Simulation summary

cubic strontium difluoride (Fm-3m) (-0.75% biaxial strain in the (001) plane) was studied in GW (G₀W₀@PBE), where its calculated Eg equals 10.27 eV.

Within DFT-PBEsol, orthorhombic GaAlP2 (Pmc21) (+1.2% uniaxial strain along [001]) is found to have a hole eff. mass (directional harmonic avg.) of 0.334 m_0, an energy relative to the unstrained structure of 1.480 meV per atom and a σ (uniaxial, tension positive) of 1.944 GPa.

orthorhombic TiMo (Cmmm) (-2.4% uniaxial strain along [010]) was studied in optB88-vdW, where its DOS within ~0.2 eV of EF equals 1.243 states/eV per atom, its mean carrier speed at the Fermi energy equals 4.401 10⁵ m/s, its energy relative to the unstrained structure equals 3.642 meV per atom and its σ (uniaxial, tension positive) equals -3.087 GPa.

rhombohedral Sc2InGaO6 (R3) (+3% uniaxial strain along [1-100]) was studied in AM05 (remark: doubtful), where its hole eff. mass (directional harmonic avg.) equals 1.899 m_0.